C3Nb2Zr in No. 71, neutral Zr vacancy (V_Zr), 30-atom cell, from the pure elements by SCAN+rVV10 (remark: doubtful: it includes the strain energy of another functional's geometry) -> formation enthalpy 6.19 eV
C5Hf6N2Ti in No. 8, neutral Hf vacancy (V_Hf) (site 4 of 6), 42-atom cell, from the pure elements by r2SCAN+SOC (remark: doubtful: it includes the strain energy of another functional's geometry) -> formation enthalpy 8.85 eV
MoPt2 in Cmcm, neutral O interstitial, 36-atom cell, Pt-rich by DFT (PBEsol) -> formation enthalpy 1.48 eV
In3AlAs4 in R-3m, neutral Al-on-As antisite (next to 6 In), 32-atom cell, from the pure elements by DFT-LDA (remark: doubtful: it includes the strain energy of another functional's geometry) -> formation enthalpy 0.65 eV
AgAlAu4Mg2 in No. 166, neutral Mg-on-Al antisite defect (Mg_Al), 32-atom cell, from the pure elements by r2SCAN+SOC (remark: doubtful: it includes the strain energy of another functional's geometry) -> formation enthalpy -0.31 eV
CoGa2Sc4Zn in No. 166, neutral Zn-on-Co antisite defect (Zn_Co), 32-atom cell, from the pure elements by DFT (r2SCAN) -> formation enthalpy -0.08 eV
Al2As3In2N in No. 38, neutral Al-on-As antisite defect (Al_As) (site 1 of 2), 32-atom cell, from the pure elements by DFT (PBEsol) -> formation enthalpy 1.60 eV
RuTi2 in No. 63, neutral Ti-on-Ru antisite defect (Ti_Ru), 36-atom cell, Ti-rich by mBEEF (remark: doubtful: it includes the strain energy of another functional's geometry) -> formation enthalpy 0.54 eV
Al3C3Gd in No. 194, neutral Al vacancy (V_Al) (3-fold site), 42-atom cell, from the pure elements by DFT (PBEsol) -> formation enthalpy 5.86 eV
Ag2Al3La in No. 191, neutral Al-on-Ag antisite defect (Al_Ag), 36-atom cell, from the pure elements by hybrid DFT (HSE06) (remark: doubtful: it includes the strain energy of another functional's geometry) -> formation enthalpy 0.56 eV
CHfN3Ti3 in No. 221, neutral N vacancy (V_N), 32-atom cell, from the pure elements by DFT (r2SCAN) (remark: doubtful) -> formation enthalpy 3.32 eV
Ge3Ta2Ti3 in No. 193, neutral Ti-on-Ge antisite defect (Ti_Ge), 32-atom cell, from the pure elements by PET-OMat-S (machine-learned potential) -> formation enthalpy 2.23 eV
B6Ba2O12Pb in No. 148, neutral O vacancy (V_O) (next to 1 B), 42-atom cell, from the pure elements by DFT (PBEsol) -> formation enthalpy 5.95 eV
Ga2Mg in No. 227, neutral Ga vacancy (V_Ga), 48-atom cell, Ga-rich by DFT-LDA (remark: doubtful: it includes the strain energy of another functional's geometry) -> formation enthalpy 0.05 eV
MoSe8TaW2 in No. 8, neutral Se-on-W antisite defect (Se_W) (site 2 of 2), 24-atom cell, from the pure elements by rev-vdW-DF2 (remark: doubtful: it includes the strain energy of another functional's geometry) -> formation enthalpy 3.70 eV
I6InNa2Y in No. 146, neutral In-on-Na antisite defect (In_Na) (site 1 of 2), 30-atom cell, from the pure elements by DFT (r2SCAN) -> formation enthalpy 2.06 eV
AlCMoTi in No. 186, neutral Mo vacancy (V_Mo), 32-atom cell, from the pure elements by DFT (r2SCAN) -> formation enthalpy 3.40 eV
B2 YIn in Pm-3m, neutral C interstitial, 32-atom cell, Y-rich by MACE-MPA-0 (machine-learned potential) -> formation enthalpy 0.55 eV
Pt3S2Se2Te2 in No. 8, neutral S self-interstitial (S_i), 36-atom cell, from the pure elements by r2SCAN+D3(BJ) -> formation enthalpy 1.53 eV
AsGaIn2P2 in No. 8, neutral P-on-As antisite defect (P_As), 36-atom cell, from the pure elements by DFT (PBEsol) -> formation enthalpy -0.09 eV
AlHfPt in No. 157, neutral Al vacancy (V_Al), 27-atom cell, from the pure elements by hybrid DFT (HSE06) (remark: doubtful: it includes the strain energy of another functional's geometry) -> formation enthalpy 2.80 eV
SrCa3Zn8 in P3m1, neutral Zn vacancy (site 1 of 4), 36-atom cell, from the pure elements by DFT-LDA (remark: doubtful: it includes the strain energy of another functional's geometry) -> formation enthalpy 2.11 eV
PtS4Se4Sn3 in No. 1, neutral Se-on-Sn antisite defect (Se_Sn) (site 2 of 3), 24-atom cell, from the pure elements by HSE06+D3(BJ) (remark: doubtful: it includes the strain energy of another functional's geometry) -> formation enthalpy 2.48 eV
RbKLi2Se2 in P4mm, neutral antisite potassium on the rubidium sublattice, 48-atom cell, chemical potentials of the pure elements by hybrid DFT (HSE06) (remark: doubtful: it includes the strain energy of another functional's geometry) -> formation enthalpy -0.10 eV